First-principles data

trigonal LaScNi2Ga2 [P-3m1] / SOGGA / density of states N(E) averaged over approximately EF ± 0.2 eV: 0.894 states/eV per atom
triclinic AgLiCdSiSe2S2 [P1] / HSE / calculated bandgap: 2.5 eV
triclinic SrV2P4O14 [P-1], point defect N_{P} (site 1 of 2), 1 in 8 / GGA-PBEsol / total spin moment per cell: 8 Bohr magnetons / maximum site-projected spin moment: 1.647 Bohr magnetons
CaIrO3-type NaCoF3, point defect Cl_{F} (site 1 of 2), 1 in 18 / r²SCAN (remark: doubtful: the cell isn't fully relaxed) / total spin moment per cell: 18 Bohr magnetons / maximum site-projected spin moment: 2.695 Bohr magnetons
orthorhombic V2WCr3 [Cmmm], (100) surface, 6.2 Å film / r²SCAN / density of states N(E) averaged over approximately EF ± 0.2 eV: 1.261 states/eV per atom
orthorhombic InGaSb2 [Pmc2_1], (010) surface, 7.7 Å film / LDA / VBM depth below vacuum: 4.7 eV
orthorhombic HfTiV2O8 [Cmmm], (010) surface, 9.9 Å film / GGA-PBEsol / specific surface energy: 0.7 J/m²
orthorhombic MgH2OCl2 [Pnma] / GGA-PBEsol / cell volume per atom: 15 Å³/atom
ZrNbCGe [P-3m1], neutral Ge-on-Nb antisite, 32-atom cell / GGA-PBEsol / density of states N(E) averaged over approximately EF ± 0.4 eV: 0.402 states/eV per atom
Ba2CuO2IBr [I4mm] / r²SCAN / cell volume per atom: 24 Å³/atom
BaInP, (100)-oriented film, about 8 Å thick (on the ordered crystal's own axes), with Sr for the outermost Ba / HSEsol / calculated bandgap: 0.0 eV
tetragonal MgZr2As2 [P4/mbm] / HSE12 / density of states N(E) averaged over approximately EF ± 0.4 eV: 0.244 states/eV per atom